Calculated properties

At the r2SCAN level, Mg2Pt3O8 in No. 186 shows a formation energy per atom of -1.34 eV atom⁻¹.